isolated Pt adatom at the B-type step (triangular microfacet) on Al(111) / transition-state theory on RPBE with r2SCAN+rVV10's prefactor (remark: the same calculation in r2SCAN+rVV10 missed its lab check on barriers; the adatom is metastable, as it's lower once it enters or rearranges the surface; the prefactor is assumed, and may be tenfold off) / step-edge diffusion hop rate per path along the lower side of the step at 25 °C: 4000 s⁻¹ / step-edge diffusion hop rate per path along the lower side of the step at 100 °C: 230000 s⁻¹ / step-edge diffusion hop rate per path along the lower side of the step at 250 °C: 2.3e+07 s⁻¹ / step-edge diffusion hop rate per path along the lower side of the step at 400 °C: 2.9e+08 s⁻¹
a single Mg adatom at a B step (with a triangular microfacet) of Au(111) / transition-state theory on RPBE with r2SCAN+rVV10's prefactor (remark: the same calculation in r2SCAN+rVV10 missed its lab check on barriers) / step-edge diffusion hop rate per path along the lower side of the step at 25 °C: 4.1e+09 s⁻¹ / step-edge diffusion hop rate per path along the lower side of the step at 100 °C: 1.5e+10 s⁻¹ / step-edge diffusion hop rate per path along the lower side of the step at 250 °C: 6.6e+10 s⁻¹
Bi monomer at a close-packed step on Ta(110) / transition-state theory on r2SCAN+rVV10 with PBEsol's prefactor (remark: this method missed its lab check on barriers; the slab's magnetism may be an artefact) / step-edge diffusion hop rate per path along the lower side of the step at 25 °C: 1600 s⁻¹ / step-edge diffusion hop rate per path along the lower side of the step at 100 °C: 100000 s⁻¹ / step-edge diffusion hop rate per path along the lower side of the step at 250 °C: 1.2e+07 s⁻¹ / step-edge diffusion hop rate per path along the lower side of the step at 400 °C: 1.7e+08 s⁻¹
Ti/Ti(0001), single adatom at a B-type step / transition-state theory on RPBE with PBEsol's prefactor (remark: the same calculation in r2SCAN+rVV10 missed its lab check on barriers; functionals disagree on its spin) / step-edge diffusion hop rate per path along the lower side of the step at 25 °C: 6e+09 s⁻¹ / step-edge diffusion hop rate per path along the lower side of the step at 100 °C: 2e+10 s⁻¹ / step-edge diffusion hop rate per path along the lower side of the step at 250 °C: 8.1e+10 s⁻¹
Cr monomer at a close-packed step on Ag(100) / transition-state theory on PBEsol with r2SCAN+rVV10's prefactor (remark: the same calculation in r2SCAN+rVV10 missed its lab check on barriers) / step-edge diffusion hop rate per path along the lower side of the step at 25 °C: 4.9e+06 s⁻¹ / step-edge diffusion hop rate per path along the lower side of the step at 100 °C: 7.2e+07 s⁻¹ / step-edge diffusion hop rate per path along the lower side of the step at 250 °C: 1.6e+09 s⁻¹ / step-edge diffusion hop rate per path along the lower side of the step at 400 °C: 8.6e+09 s⁻¹
single tantalum adatom at an A-type step, with its square microfacet, on Os(0001) / transition-state theory on r2SCAN+rVV10 (remark: this method missed its lab check on barriers) / step-edge diffusion hop rate per path along the lower side of the step at 25 °C: 1.1e-08 s⁻¹ / step-edge diffusion hop rate per path along the lower side of the step at 100 °C: 0.00014 s⁻¹ / step-edge diffusion hop rate per path along the lower side of the step at 250 °C: 7.0 s⁻¹ / step-edge diffusion hop rate per path along the lower side of the step at 400 °C: 2800 s⁻¹
a single Hf adatom at a close-packed step of Pt(100) / transition-state theory on PBEsol with r2SCAN+rVV10's prefactor (remark: the same calculation in r2SCAN+rVV10 missed its lab check on barriers; the adatom is metastable, as it's lower once it enters or rearranges the surface) / step-edge diffusion hop rate per path along the lower side of the step at 25 °C: 0.0034 s⁻¹ / step-edge diffusion hop rate per path along the lower side of the step at 100 °C: 3.5 s⁻¹ / step-edge diffusion hop rate per path along the lower side of the step at 250 °C: 9300 s⁻¹ / step-edge diffusion hop rate per path along the lower side of the step at 400 °C: 740000 s⁻¹